Simulation summary

optB88-vdW//rev-vdW-DF2 run on Si(CH3)3 adsorbed on W(110) (remark: the same calculation in rev-vdW-DF2 missed its lab check) finished: ΔE_f (vs. CH4(g), SiH4(g), H2(g)) = -0.43 eV
DFT-r2SCAN run on C vacancy near the interface of SiO2 on 4H-SiC(11-20), 6.8 Å into the 4H-SiC from interface 2, at a site bonded to 4 Si, Fermi level at the VBM of 4H-SiC, against graphite (remark: one site in one model; not checked against measurements) finished: E_f (q = +2) = 2.33 eV, E_f (q = +1) = 3.48 eV, E_f (q = 0) = 4.81 eV, E_f (q = -1) = 7.16 eV, E_f (q = -2) = 9.51 eV
DFT-HSE06 run on interstitial H near the interface of GeO2 on Ge(001), 6.3 Å into the Ge from interface 1, bonded to 2 Ge at charge +1, bonded to 1 Ge at charge -1, Fermi level at the VBM of Ge, against H2 molecules (remark: one site in one model; its depth differs with its charge; not checked against measurements) finished: E_f (q = -1) = 1.93 eV
HISS run on F_O in amorphous In-Ga-Zn-O (In:Ga:Zn = 4:2:3), O site, original bond lengths Ga–O 1.88 Å, Zn–O 2.05 and 2.06 Å, In–O 2.41 Å, E_F at the CBM, referenced to ½F2 and ½O2 (remark: a learned potential made the glass; not checked against measurements; one site in one model) finished: E_f (q = +1) = -0.05 eV, E_f (q = -1) = 0.53 eV
HISS run on interstitial O2 molecule in Ga2O3 (amorphous), at the edge of a void, where it stays an S = 1 O2 molecule at net charge 0, neither O attached to a metal, electron chemical potential at the CBM, O2 gas reservoir (remark: a learned potential made the glass; not checked against measurements, and a related check on crystals missed; without dispersion; one site in one model) finished: E_f (q = 0) = 0.54 eV, E_f (q = -1) = -0.82 eV, E_f (q = -2) = -2.19 eV
DFT-r2SCAN run on N_O in amorphous In-Ga-Zn-O (In:Ga:Zn = 2:1:3), E_F = E_C, relative to ½N2 and ½O2, O site with In neighbors at 2.19, 2.22, 2.23 and 2.25 Å in the pristine host (remark: a learned potential made the glass; not checked against measurements, and a related check on crystals missed; a single hole may be bound too weakly; one site in one model; includes a lasting rearrangement of the glass) finished: E_f (q = 0) = 4.71 eV
DFT-HSE06 run on F on O's site in amorphous In-Ga-Zn oxide (In:Ga:Zn = 1:1:4), at an O site originally bonded to Ga at 1.84 Å, Ga at 1.88 Å, Zn at 2.02 Å, Zn at 2.25 Å, Fermi level at the conduction band minimum, against ½F2 and ½O2 (remark: a learned potential made the glass; not checked against measurements; one site in one model; includes a lasting rearrangement of the glass) finished: E_f (q = +1) = -0.90 eV, E_f (q = -1) = 0.87 eV
r²SCAN+rVV10//rev-vdW-DF2 run on CH3N(CH)CH2/Cu(111) adsorption system (remark: the same calculation in rev-vdW-DF2 missed its lab check) finished: ΔE_f (vs. CH4(g), NH3(g), H2(g)) = 4.43 eV
RPBE//rev-vdW-DF2 run on MoH2(cyclo[CCHCHCHCH])Cp adsorbed on Mo(321) (remark: the same calculation in rev-vdW-DF2 missed its lab check; some starts fell apart, so it may be short-lived) finished: formation energy relative to Mo(s), CH4(g) and H2(g) = 10.72 eV
rev-vdW-DF2 run on SiHCl2/Ni(111) adsorption system (remark: this method missed its lab check; some starts fell apart, so it may be short-lived) finished: ΔE_f (vs. HCl(g), SiH4(g), H2(g)) = -2.94 eV
r²SCAN+rVV10//rev-vdW-DF2 run on Rh(cyclo[CCH2CH2CHCHCH2CH2CH])(EtCp) adsorbed on Rh(211) (remark: the same calculation in rev-vdW-DF2 missed its lab check; the slab's lower magnetic state isn't used) finished: formation energy relative to Rh(s), CH4(g) and H2(g) = 13.28 eV
r²SCAN+rVV10//rev-vdW-DF2 run on SiF2N(CH3)2 adsorbed on CoSi2(110) exposing both Co and Si atoms (remark: the same calculation in rev-vdW-DF2 missed its lab check) finished: E_f vs. CH4(g), NH3(g), SiH4(g), HF(g) and H2(g) = -2.70 eV
RPBE//rev-vdW-DF2 run on SiH3SiHSiH3 adsorbed on CoSi(100) exposing both Co and Si atoms (remark: the same calculation in rev-vdW-DF2 missed its lab check) finished: formation energy w.r.t. SiH4(g) + H2(g) = -2.16 eV
optB88-vdW//rev-vdW-DF2 run on CH3C(C)O/Ir(111) adsorption system (remark: the same calculation in rev-vdW-DF2 missed its lab check) finished: ΔE_f (vs. CH4(g), H2O(g), H2(g)) = 2.80 eV
HSE06 (relaxed in HSE06) run on interstitial O in amorphous In-Ga-O with an In/Ga atomic ratio of 1/1, E_F = E_CBM, μ_O = ½E(O2), peroxide site, bond lengths at q = 0: O(1)–Ga 1.91 Å, O(1)–In 2.34 Å, O(2)–In 2.13 and 2.28 Å (remark: a learned potential made the glass; not checked against measurements, and a related check on crystals missed; one site in one model; includes a lasting rearrangement of the glass) finished: E_f (q = 0) = 0.99 eV, E_f (q = -1) = 0.00 eV, E_f (q = -2) = -1.48 eV
HISS run on N_O in amorphous In-Ga-Zn-O (In:Ga:Zn = 3:1:2), for E_F at the conduction band minimum and ½N2 and ½O2 reservoirs, at the oxygen site formerly bound to indium at 2.08, 2.09 and 2.12 Å (remark: a learned potential made the glass; not checked against measurements, and a related check on crystals missed; one site in one model) finished: E_f (q = +1) = 6.20 eV, E_f (q = -1) = 4.15 eV
r²SCAN+rVV10//rev-vdW-DF2 run on Cu(CH3C(CH2)CH3) adsorbed on Al-terminated θ-CuAl2(001) (remark: the same calculation in rev-vdW-DF2 missed its lab check) finished: formation energy relative to Cu(s), CH4(g) and H2(g) = 3.04 eV
RPBE//rev-vdW-DF2 run on CHNH adsorbed on TiN(100) exposing both N and Ti atoms (remark: the same calculation in rev-vdW-DF2 missed its lab check) finished: ΔE_f (vs. CH4(g), NH3(g), H2(g)) = 2.46 eV
RPBE//rev-vdW-DF2 run on CH3CH/Ru(0001) adsorption system (remark: the same calculation in rev-vdW-DF2 missed its lab check) finished: formation energy w.r.t. CH4(g) + H2(g) = 1.72 eV
DD-PBE0 run on substitutional H on an O site (H_O) in low-density amorphous InGaZnO4 (4.75 g/cm³), site-averaged, Fermi level at the conduction band minimum (n-type limit), ½O2 and ½H2 references (remark: a learned potential made the glass; not checked against measurements; some of its traps are shallow in r2SCAN, and may ionise in a larger cell) finished: E_f (q = -1) = 3.54 eV
rev-vdW-DF2 run on SiCl2F on Si-terminated Mo3Si(110) (remark: this method missed its lab check) finished: formation energy relative to HF(g), SiH4(g), HCl(g) and H2(g) = -4.09 eV
rev-vdW-DF2 run on CHC adsorbed on δ-Ni2Si(100) (b < a < c setting) with Ni termination (remark: this method missed its lab check) finished: formation energy w.r.t. CH4(g) + H2(g) = 3.24 eV
DD-PBE0 run on (O2)_i in amorphous In–Ga–Zn–O (In:Ga:Zn = 1:3:6), at the edge of a void, where it stays an S = 1 O2 molecule at net charge 0, neither O attached to a metal, electron chemical potential at the CBM, O2 gas reservoir (remark: a learned potential made the glass; not checked against measurements, and a related check on crystals missed; without dispersion; one site in one model) finished: E_f (q = 0) = 0.55 eV, E_f (q = -1) = -0.29 eV, E_f (q = -2) = -1.33 eV
HISS run on N_O in amorphous In-Ga-Zn-O (In:Ga:Zn = 5:1:3), fourfold O site in the pristine host with Ga at 1.88 Å and In at 2.16, 2.18 and 2.23 Å, E_F = E_C, ½N2 and ½O2 as references (remark: a learned potential made the glass; not checked against measurements, and a related check on crystals missed; one site in one model) finished: E_f (q = +1) = 6.11 eV, E_f (q = -1) = 4.49 eV